the study of a defect (r2SCAN, against HSE06's band edges) gives an interstitial H atom in Rb$_{3}$ReN$_{3}$ (space group P2$_{1}$/c) a defect formation energy of interstitial hydrogen in the +1 charge state for E$_{F}$ at the top of the valence band of 0.13 eV and an E$_{form}$ (mid-gap Fermi level, growth conditions favoring the defect) of 1.16 eV.